monoclinic Ag3GdBr6 (20-1) surface [C2] by r2SCAN+rVV10 -> specific surface energy 0.32 J m-2
tetragonal Pd15TiLa16Sb32 (112) surface [I-42m] by r2SCAN+rVV10 -> specific surface energy 0.95 J m-2
monoclinic PbNi2Lu4Ge4 (001) surface [C2/m], nonmagnetic calculation by r2SCAN meta-GGA (remark: perhaps lowered by a distortion) -> specific surface energy 1.20 J m-2
monoclinic Ir2Tb2Si (11-1) surface [C2/c] by r2SCAN meta-GGA -> specific surface energy 1.34 J m-2
CaMo2O4 [Fd-3m], (311) surface by r2SCAN+U+rVV10 -> specific surface energy 1.70 J m-2
orthorhombic Rh14Mg5B10 (010) surface [Fmmm] by r2SCAN meta-GGA -> specific surface energy 1.69 J m-2
tetragonal Sn2Ti3 (211) surface [P4/mbm] by r2SCAN meta-GGA -> specific surface energy 1.19 J m-2
cubic WV4Ti (210) surface [F-43m] by r2SCAN meta-GGA -> specific surface energy 2.82 J m-2
filled beta-Mn-type Pt2Mo3N (310) surface by r2SCAN meta-GGA -> specific surface energy 2.73 J m-2
α-Ta5Si3 (101) surface by r2SCAN meta-GGA -> specific surface energy 2.34 J m-2
orthorhombic BaNa2Si4 (121) surface [Ima2] by r2SCAN meta-GGA -> specific surface energy 0.42 J m-2
monoclinic SbB3O6 (20-1) surface [C2] by r2SCAN+rVV10 (remark: may be polar) -> specific surface energy 1.05 J m-2